Simulation summary

r2SCAN run on WRuB4 (P-6m2) finished: net spin moment = 0.00 Bohr magnetons per atom